Calculated properties

BaPbS2O6 (space group P21/m, monoclinic)
functional: PBEsol
mean Pb–neighbor distance (9 nearest neighbors): 2.780 Å
mean Ba–neighbor distance (9 nearest neighbors): 2.820 Å